With ωB97M-V/C-PCM//B3LYP-D4, we obtain for HF2⁻-induced splitting of SiF3-OSi(OSiH3)3 (SiO2 model cluster) at its Si–O bond under aqueous conditions (plus 3 explicit H2O, etchant conc. 1 M, proceeding associatively) (remark: this method missed its lab check; the change with temperature is unreliable; rough, as its top isn't a saddle) a log10 of the Eyring rate constant per bond (s⁻¹) at 80 °C and 1 M etchant of 6.6. With r2SCAN-D4/SMD//B3LYP-D4, we obtain for the NH3-assisted Ga-O hydrolysis step in aqueous etching of Ga2O3 (modeled by the Ga(OH)2(H2O)-OGa(OH)2(H2O) cluster) (1 M etchant, +3 explicit H2O, hydrolytic cleavage) (remark: this method missed its lab check; the change with temperature is unreliable; the metal has fewer neighbors than in many solids, so may react far more easily than its film; the metal may hold too few waters; ωB97M-V's barriers on metals are below measured ones; forms with a further bridge, which can be much lower, were left out) a log10 of the Eyring rate constant per bond (s⁻¹) at 80 °C and 1 M etchant of 8.8. With LC-ωPBE-D3(BJ)/SMD//B3LYP-D4, we obtain for peracetic acid oxidation of the Ge-H bond of the germanium model cluster GeH(GeH3)2-H in water (3 additional explicit water molecules, 1 M etchant, single-step oxidation) (remark: this method missed its lab check; the change with temperature is unreliable; B3LYP-D4 and ωB97M-V disagree, so the saddle may be misplaced; ωB97M-V's barriers for Ge and SiGe are far above those from measured etch rates) a log10 of the Eyring rate constant per bond (s⁻¹) at 80 °C and 1 M etchant of -9.7. With DLPNO-CCSD(T)/CBS//B3LYP-D4 plus ωB97M-V/SMD solvation, we obtain for the H3PO4-aided reaction of Si(OH)3-NH2 (SiN cluster model) with liquid water to break the Si-N bond (plus 3 explicit H2O, etchant conc. 1 M, proceeding associatively) (remark: this method missed its lab check; the change with temperature is unreliable; ωB97M-V's Si-N barriers are far below those from measured etch rates) a log10 of the Eyring rate constant per bond (s⁻¹) at 80 °C and 1 M etchant of 5.0 and a log10 of the Eyring rate constant per bond (s⁻¹) at 160 °C and 1 M etchant of 6.0.